Calculated properties

According to ωB97M-V//ωB97X-D3(BJ), the gas-phase dissociation InMe(CF3) → In(CF3) + CH3 (remark: not checked against measurements) has an energy required to break the bond at T = 0 K of 0.97 eV. At the B2GP-PLYP-D3(BJ)//ωB97X-D3(BJ) level, vapor-phase FeCl$_{2}$(CO)$_{3}$ splitting into neutral FeCl$_{2}$(CO)$_{2}$ and CO fragments (remark: not checked against measurements; a ground state's spin is unsure) shows an energy required to break the bond at T = 0 K of 0.18 eV. At the CCSD(T)//ωB97X-D3(BJ) level, gas-phase RuF(CO) fragmenting into Ru(CO) and atomic fluorine (remark: not checked against measurements) shows an energy required to break the bond at T = 0 K of 4.40 eV. According to r²SCAN-D4//ωB97X-D3(BJ), gas-phase GeCl$_{2}$(NH$_{3}$) fragmenting into GeCl(NH$_{3}$) and atomic chlorine (remark: not checked against measurements) has an energy required to break the bond at T = 0 K of 4.17 eV. According to ωB97M-V//ωB97X-D3(BJ), the gas-phase dissociation Htfac → CH3C(O)CHC(CF2)OH + F (parent molecule: trifluoroacetylacetone (enol)) (remark: not checked against measurements) has an energy required to break the bond at T = 0 K of 4.91 eV. According to PBE0-D3(BJ)//ωB97X-D3(BJ), the gas-phase dissociation Si(NEtMe)(OMe)2 → Si(NEtMe)(OMe) + OCH3 (remark: not checked against measurements) has an energy required to break the bond at T = 0 K of 2.70 eV. According to ωB97M-V//ωB97X-D3(BJ), the gas-phase dissociation BCl3(OMe2) → BCl3 + Me2O (remark: not checked against measurements) has an energy required to break the bond at T = 0 K of 0.54 eV. At the CCSD(T)//ωB97X-D3(BJ) level, the gas-phase dissociation Ga(NMe3) → Ga + NMe3 (remark: not checked against measurements) shows an energy required to break the bond at T = 0 K of 0.51 eV. At the ωB97M-V//ωB97X-D3(BJ) level, the gas-phase dissociation RuCpCl(CO)2 → RuCp(CO)2 + Cl (remark: not checked against measurements) shows an energy required to break the bond at T = 0 K of 3.38 eV. At the r²SCAN-D4//ωB97X-D3(BJ) level, the gas-phase dissociation SiPhF3 → SiPhF2 + F (remark: not checked against measurements) shows an energy required to break the bond at T = 0 K of 6.83 eV. At the CCSD(T)//ωB97X-D3(BJ) level, the gas-phase dissociation Rh(CO)(CNMe) → Rh(CNMe) + CO (CNMe: methyl isocyanide) (remark: not checked against measurements) shows an energy required to break the bond at T = 0 K of 1.84 eV. According to B2GP-PLYP-D3(BJ)//ωB97X-D3(BJ), gas-phase InF$_{2}$Br fragmenting into InF$_{2}$ and atomic bromine (remark: not checked against measurements) has an energy required to break the bond at T = 0 K of 3.11 eV. According to PBE0-D3(BJ)//ωB97X-D3(BJ), the splitting of ZrO(g) into atomic zirconium and atomic oxygen (remark: not checked against measurements; a ground state's spin is unsure; an atom's spin-orbit lowering may be too small) has an energy required to break the bond at T = 0 K of 7.75 eV. According to CCSD(T)//ωB97X-D3(BJ), gas-phase OsOCl$_{3}$ fragmenting into OsOCl$_{2}$ and atomic chlorine (remark: not checked against measurements; some of this molecule's thresholds have a large triples correction) has an energy required to break the bond at T = 0 K of 2.40 eV. According to ωB97M-V//ωB97X-D3(BJ), the gas-phase dissociation LaCl3(OMe2) → LaCl3 + Me2O (remark: not checked against measurements) has an energy required to break the bond at T = 0 K of 1.21 eV. At the PBE0-D3(BJ)//ωB97X-D3(BJ) level, the gas-phase dissociation GeMe3(OAc) → GeMe3 + OAc (remark: not checked against measurements) shows an energy required to break the bond at T = 0 K of 4.22 eV. According to ωB97M-V//ωB97X-D3(BJ), gas-phase AsOBr$_{3}$ fragmenting into AsOBr$_{2}$ and atomic bromine (remark: not checked against measurements) has an energy required to break the bond at T = 0 K of 2.09 eV. According to B2GP-PLYP-D3(BJ)//ωB97X-D3(BJ), the gas-phase dissociation HfF(NMe2)3 → Hf(NMe2)3 + F (remark: not checked against measurements) has an energy required to break the bond at T = 0 K of 7.10 eV. According to r²SCAN-D4//ωB97X-D3(BJ), vapor-phase FSO$_{3}$H splitting into neutral SO$_{2}$F and OH fragments (parent molecule: fluorosulfonic acid) (remark: not checked against measurements) has an energy required to break the bond at T = 0 K of 3.66 eV. According to CCSD(T)//ωB97X-D3(BJ), the gas-phase dissociation TiMeF → TiMe + F (remark: not checked against measurements) has an energy required to break the bond at T = 0 K of 6.55 eV. At the CCSD(T)//ωB97X-D3(BJ) level, vapor-phase HfF$_{2}$(OH)$_{2}$ splitting into neutral HfF$_{2}$(OH) and OH fragments (remark: not checked against measurements) shows an energy required to break the bond at T = 0 K of 5.77 eV. According to r²SCAN-D4//ωB97X-D3(BJ), the gas-phase dissociation Mo(tBu)Cl5 → Mo(tBu)Cl4 + Cl (remark: not checked against measurements; the neutral has a lower form) has an energy required to break the bond at T = 0 K of 1.64 eV. At the r²SCAN-D4//ωB97X-D3(BJ) level, the gas-phase dissociation GaMe(vinyl) → Ga(vinyl) + CH3 (remark: not checked against measurements) shows an energy required to break the bond at T = 0 K of 1.40 eV. At the PBE0-D3(BJ)//ωB97X-D3(BJ) level, the gas-phase dissociation cod → C8H11 (SMILES [CH]1/C=C\CC/C=C\C1) + H (parent molecule: 1,5-cyclooctadiene) (remark: not checked against measurements) shows an energy required to break the bond at T = 0 K of 3.41 eV. At the r²SCAN-D4//ωB97X-D3(BJ) level, the gas-phase dissociation SbH2(vinyl) → SbH2 + C2H3 (remark: not checked against measurements) shows an energy required to break the bond at T = 0 K of 2.50 eV. According to PBE0-D3(BJ)//ωB97X-D3(BJ), gas-phase SbBr$_{3}$ fragmenting into SbBr$_{2}$ and atomic bromine (remark: not checked against measurements) has an energy required to break the bond at T = 0 K of 2.77 eV. At the PBE0-D3(BJ)//ωB97X-D3(BJ) level, the gas-phase dissociation NbCl → Nb + Cl (remark: not checked against measurements) shows an energy required to break the bond at T = 0 K of 4.46 eV. According to CCSD(T)//ωB97X-D3(BJ), the gas-phase dissociation BMeF2 → BMeF + F (remark: not checked against measurements) has an energy required to break the bond at T = 0 K of 7.41 eV. According to PBE0-D3(BJ)//ωB97X-D3(BJ), the gas-phase dissociation Et2O → OEt + C2H5 (parent molecule: diethyl ether) (remark: not checked against measurements; a structure keeps a stray imaginary mode) has an energy required to break the bond at T = 0 K of 3.36 eV. According to ωB97M-V//ωB97X-D3(BJ), the gas-phase dissociation Mn(MeCp)(CO)3 → Mn(MeCp)(CO)2 + CO (remark: not checked against measurements; the double hybrid and the other functionals disagree; a ground state's spin is unsure) has an energy required to break the bond at T = 0 K of 1.83 eV. At the r²SCAN-D4//ωB97X-D3(BJ) level, the SnH(OH)2 + OH dissociation channel of the isolated SnH(OH)3 molecule (remark: not checked against measurements) shows an energy required to break the bond at T = 0 K of 3.71 eV. According to CCSD(T)//ωB97X-D3(BJ), the gas-phase dissociation MoF3Cl3 → MoF2Cl3 + F (remark: not checked against measurements; some of this molecule's thresholds have a large triples correction) has an energy required to break the bond at T = 0 K of 3.02 eV.